Simulation summary

Formula	Symmetry	System	Method	Work of adhesion to Li(001) (PBEsol) [J/m^2]	Ratio of work of adhesion to work of cohesion for the interface with Li(001) (DFT-PBEsol)	Interfacial energy γ_int against Li(001) from DFT-PBEsol [J/m^2]
LiF (lithium fluoride)	No. 194	partner: Li(001)	DFT (PBEsol)	0.21	0.21	0.57